A neutral W vacancy in TaW2Mo3 (P4/mmm) (24-atom cell) was studied in HSE03, where its density of states within about 0.4 eV of the Fermi level equals 0.570 states/eV per atom.
Within MACE-MPA-0 (machine-learned potential), Tl₂SeCl₂Br₄ (I4/m) is found to have a formation energy of -0.70 eV per atom.
The neutral point defect V(Hf) (site 1 of 3) in Hf₆C₅ (R3̄m) (33-atom host supercell) was studied in DFT (r2SCAN), where its mean outward shift of the defect site's first shell of neighbours equals 0.008 Å and its largest shift of a host atom equals 0.296 Å.
The neutral point defect V(W) (site 3 of 3) in Hf₃Ti₂W₃C₄ (P3m1) (48-atom host supercell) was studied in DFT (r2SCAN), where its mean outward shift of the defect site's first shell of neighbours equals 0.041 Å and its largest shift of a host atom equals 0.192 Å.
Within BEEF-vdW, a (110) slab of YZr₄Ru₅ (P4/mmm) (6.9 Å thick) is found to have a calculated band gap of 0.00 eV.
Within DFT (r2SCAN), the (010) surface of La6C2N (C2/m) (5.5 Å film) is found to have a density of states within about 0.2 eV of the Fermi level of 1.146 states/eV per atom.
A (100) slab of AgTlI₂ (I4/mcm) (8.2 Å thick) was studied in sX-LDA, where its calculated smallest direct gap equals 2.291 eV.
Within DFT (r2SCAN), the neutral point defect V(Pd) (site 6 of 7) in Pt₂Pd₁₃ (P1̄) (30-atom host supercell) is found to have a mean outward shift of the defect site's first shell of neighbours of -0.047 Å and a largest shift of a host atom of 0.072 Å.
Cd₂Mg₅ZnTe₈ (Amm2) was studied in DFT (r2SCAN), where its volume equals 33.4 Å³ per atom.
CaZrO3 (Cmcm) was studied in r2SCAN+D3(BJ), where its calculated smallest direct gap equals 3.687 eV.
YTaN₂ (Pnma) was studied in DFT (PBEsol), where its lowest optical phonon at the zone centre (negative if imaginary) equals 104.2 cm⁻¹.
Within DFT (PBEsol), the point defect Ge(As) (site 2 of 3) in Sr₂MgCu₃As₄ (P4̄m2) (site fraction 1/16) is found to have a density of states within about 0.4 eV of the Fermi level of 0.181 states/eV per atom.